HfZrS2Te2, V(Hf)⁰ in a sheet, 36-atom cell, μi = μi(pure element) | DFT-PBEsol | E_f 5.68 eV
Cd3STe2 (space group P3m1), V(Cd)⁰ (site 5 of 6), 48-atom cell, μi = μi(pure element) | DFT (LDA) (remark: doubtful) | E_f 2.12 eV
Sn4Ge2S3Te3 (space group Pm), neutral S interstitial, 24-atom cell, from the pure elements | r2SCAN+SOC (remark: doubtful: it includes the strain energy of another functional's geometry) | E_f 0.62 eV
Sn2Si6C7Ge (space group Cm), V(Si)⁰ (site 3 of 6), 32-atom cell, μi = μi(pure element) | hybrid DFT (HSE06) (remark: doubtful: it includes the strain energy of another functional's geometry) | E_f 4.72 eV
KScSeTe (space group R3m), neutral K vacancy, 28-atom cell, from the pure elements | DFT (LDA) (remark: doubtful: it includes the strain energy of another functional's geometry) | E_f 2.70 eV
Al4P3As (space group Amm2), neutral P vacancy (site 1 of 4), 32-atom cell, from the pure elements | OFR2 | E_f 4.24 eV
Cs2NaTlF6 (space group Fm-3m), V(Na)⁰, 40-atom cell, μi = μi(pure element) | r2SCAN+D3(BJ)-ATM | E_f 7.06 eV
Y3Ir2Ga9 (space group C2/m), Y(Ir)⁰, 28-atom cell, μi = μi(pure element) | r2SCAN+D3(BJ) (remark: doubtful: it includes the strain energy of another functional's geometry) | E_f 2.02 eV
La2Pt3AgGe4 (space group P-4m2), V(Ge)⁰ (site 2 of 3), 30-atom cell, μi = μi(pure element) | DFT-PBEsol | E_f 1.80 eV
ZrCo4Pd (space group F-43m), C(i)⁰, 24-atom cell, μi = μi(pure element) | MACE-MPA-0 (machine-learned potential) | E_f 1.20 eV
Ti3Mo3Ge2Si (space group P31m), V(Mo)⁰, 27-atom cell, μi = μi(pure element) | DFT (LDA) (remark: doubtful: it includes the strain energy of another functional's geometry) | E_f 1.78 eV
Sr2MnWO6 (space group P21/c), neutral Sr vacancy, 40-atom cell, from the pure elements | DFT (r2SCAN) (remark: not the ground state) | E_f 5.57 eV
ZrBrCl, V(Zr)⁰ in a sheet, 36-atom cell, μi = μi(pure element) | PET-OMat-S+D3(BJ) (machine-learned potential) | E_f 1.09 eV
LaCuO3 (space group Imma), O(i)⁰, 40-atom cell, μi = μi(pure element) | SOGGA (remark: doubtful: it includes the strain energy of another functional's geometry) | E_f 3.70 eV
La3Cu4P4 (space group Immm), neutral O interstitial, 33-atom cell, from the pure elements | WC (remark: doubtful: it includes the strain energy of another functional's geometry) | E_f -4.23 eV
CuGaSiSe4 (space group I-4), V(Cu)⁰, 35-atom cell, μi = μi(pure element) | DFT (r2SCAN) | E_f 0.93 eV
RbMnAs (space group P4/nmm), As(Mn)⁰, 24-atom cell, μi = μi(pure element) | hybrid DFT (HSE06) (remark: doubtful: it includes the strain energy of another functional's geometry) | E_f 1.89 eV
Sc4InGaN2 (space group P-6m2), Ga(N)⁰, 32-atom cell, μi = μi(pure element) | hybrid DFT (HSE06) (remark: doubtful: it includes the strain energy of another functional's geometry) | E_f 6.90 eV
Zr5Pb3Se (space group P63/mcm), neutral Se vacancy, 36-atom cell, from the pure elements | DFT (r2SCAN) | E_f 2.00 eV
InGaAl2Sb4 (space group Amm2), neutral Cu interstitial, 32-atom cell, from the pure elements | PET-OMat-S (machine-learned potential) | E_f 1.02 eV
Zr10Ga6C (space group P-31m), V(Zr)⁰ (site 2 of 3), 34-atom cell, μi = μi(pure element) | hybrid DFT (HSE06) (remark: doubtful: it includes the strain energy of another functional's geometry) | E_f 2.61 eV
Fe5Al3B2 (space group P4/mbm), neutral Fe vacancy (4-fold site), 40-atom cell, from the pure elements | DFT (r2SCAN) (remark: doubtful) | E_f 0.71 eV
Ga3AlAs2Sb2 (space group Cmm2), neutral Ga-on-Al antisite, 32-atom cell, from the pure elements | r2SCAN+D3(BJ)-ATM | E_f 0.16 eV
Sn2Ge3 (space group I41), V(Sn)⁰, supercell size: 30 atoms, chemical potential limit: Sn-rich | PET-MAD-S 1.6 (machine-learned potential) | E_f 2.07 eV